Calculated properties

Compound; Case; Method; Remark; Result
NH2NH adsorbed on NH-precovered Ru(0001) with 9.8 NH per nm²; 1.02 nm² cell; r2SCAN+rVV10//rev-vdW-DF2; "the same calculation in rev-vdW-DF2 missed its lab check on clean surfaces; the layer rearranges into a higher form than its reference, and a lower one may exist"; "formation energy relative to NH3(g) and H2(g) 1.73 eV; ΔE_ads relative to the clean surface (positive = weaker adsorption) 1.68 eV"
CH3CH2CH/Mo(110); -; RPBE//rev-vdW-DF2; the same calculation in rev-vdW-DF2 missed its lab check; formation energy relative to CH4(g) and H2(g) 2.39 eV